Compound  Symmetry  System  Functional  Remark  Result
Ag4Au (10-11)  R-3m, no. 166  4.9 Å film  r2SCAN  -  density of states within about 0.2 eV of the Fermi level 0.262 states/eV per atom
NiAu4  I4/m  (110) surface, 8.9 Å film  PBEsol  -  density of states within about 0.2 eV of the Fermi level 0.578 states/eV per atom
MnMoV2  F-43m, no. 216  -  N12  -  density of states within about 0.2 eV of the Fermi level 0.619 states/eV per atom; mean Fermi velocity 4.462 10⁵ m/s
BaMgIn3  -  (100) film, about 7 Å thick, with Tl for the outermost In  LDA  -  density of states within about 0.2 eV of the Fermi level 0.701 states/eV per atom
YZn2Ga  -  (10-10) film, about 7 Å thick (on the ordered crystal's own axes), with Gd for the outermost Y  PBEsol  -  density of states within about 0.2 eV of the Fermi level 0.710 states/eV per atom; spin polarisation near the Fermi level -22.10 %; largest spin moment on one atom 6.944 μB
PdSr3Ba (100)  I4mm, no. 107  6.0 Å film  r2SCAN+SOC  -  density of states within about 0.2 eV of the Fermi level 0.732 states/eV per atom
YbAuSb  -  (10-10) film, about 8 Å thick  MS-B86bl  -  density of states within about 0.2 eV of the Fermi level 0.144 states/eV per atom
Zr3O (11-20)  P6_322, no. 182  14.0 Å film  PBEsol  -  density of states within about 0.2 eV of the Fermi level 0.841 states/eV per atom
Ta5Ru6Pt  Immm  (001) surface, 6.3 Å film  optPBE-vdW  -  density of states within about 0.2 eV of the Fermi level 0.889 states/eV per atom
AuNb5 (100)  Cmmm, no. 65  9.2 Å film  r2SCAN  -  density of states within about 0.2 eV of the Fermi level 1.113 states/eV per atom
Bi2Ti6N  P-3m1, no. 164  -  HSE06  -  density of states within about 0.2 eV of the Fermi level 0.586 states/eV per atom
Al4CoIr5  -  slab cut parallel to the (110) plane, about 8 Å thick  HSE06  -  density of states within about 0.2 eV of the Fermi level 0.299 states/eV per atom; largest spin moment on one atom 2.532 μB
Al3RuNb2  -  slab cut parallel to the (10-10) plane, about 13 Å thick (on the ordered crystal's own axes), with Ti for the outermost Al  HISS+SOC  -  density of states within about 0.2 eV of the Fermi level 0.437 states/eV per atom
WNb2ZrN4 (11-20)  P3m1, no. 156  5.9 Å film  PBEsol  -  density of states within about 0.2 eV of the Fermi level 0.626 states/eV per atom
WPt3Cu2  P4/mmm  (110) surface, 7.8 Å film  MS-PBEl  -  density of states within about 0.2 eV of the Fermi level 0.680 states/eV per atom
SrAgZnSi2  I-4m2  (100) surface, 6.4 Å film  HSE03  -  density of states within about 0.2 eV of the Fermi level 0.375 states/eV per atom
CoTi4Ge3 (101)  I4/mcm, no. 140  6.6 Å film  HSE06  -  density of states within about 0.2 eV of the Fermi level 0.596 states/eV per atom
Al2Y4La  R-3m, no. 166  -  LDA  -  density of states within about 0.2 eV of the Fermi level 0.871 states/eV per atom
VHf3Se6Te2  Pm, no. 6  2D sheet, 1 layer  HSE06+D3(BJ)  -  density of states within about 0.2 eV of the Fermi level 0.208 states/eV per atom; spin polarisation near the Fermi level 38.40 %; largest spin moment on one atom 1.831 μB
AlZn7 (100)  I4/mmm, no. 139  5.8 Å film  r2SCAN+D3(BJ)  doubtful  density of states within about 0.2 eV of the Fermi level 0.343 states/eV per atom
Co4NiAl5  P4/mmm  (110) surface, 6.0 Å film  LDA  -  density of states within about 0.2 eV of the Fermi level 0.727 states/eV per atom
α-titanium (10-11)  P6_3/mmc, no. 194  15.4 Å film  HSE06  -  density of states within about 0.2 eV of the Fermi level 0.686 states/eV per atom
ordered Sr1.5Ca0.5Zn  -  slab cut parallel to the (110) plane, about 8 Å thick, with Ba for the outermost Ca  WC  -  density of states within about 0.2 eV of the Fermi level 0.820 states/eV per atom
Cu3Pt2Co2 (001)  C2/m, no. 12  11.9 Å film  PBEsol  -  density of states within about 0.2 eV of the Fermi level 0.993 states/eV per atom; spin polarisation near the Fermi level -60.42 %; largest spin moment on one atom 1.859 μB
In8Ag (101)  I4/mmm, no. 139  8.2 Å film  BLYP  doubtful  density of states within about 0.2 eV of the Fermi level 0.355 states/eV per atom
Zn4CuAu2 (0001)  R-3m, no. 166  6.8 Å film  WC  doubtful  density of states within about 0.2 eV of the Fermi level 0.287 states/eV per atom
RhCaSb2 (11-20)  R3m, no. 160  8.5 Å film  PBEsol  -  density of states within about 0.2 eV of the Fermi level 0.337 states/eV per atom
Hf6Sb2As  P-62m, no. 189  -  r2SCAN  -  density of states within about 0.2 eV of the Fermi level 0.739 states/eV per atom
UAu2Al2  Cmme  (110) surface, 4.3 Å film  MS0  not the ground state  density of states within about 0.2 eV of the Fermi level 0.885 states/eV per atom; spin polarisation near the Fermi level 12.08 %; largest spin moment on one atom 2.800 μB
CoVSi (11-20)  P6_3mc, no. 186  3.9 Å film  r2SCAN  -  density of states within about 0.2 eV of the Fermi level 0.790 states/eV per atom
Ca2YAg  P4mm  (110) surface, 5.2 Å film  HSE06  -  density of states within about 0.2 eV of the Fermi level 0.698 states/eV per atom
Rh3Ti2Y (110)  P4/mmm, no. 123  8.7 Å film  r2SCAN+SOC  -  density of states within about 0.2 eV of the Fermi level 0.749 states/eV per atom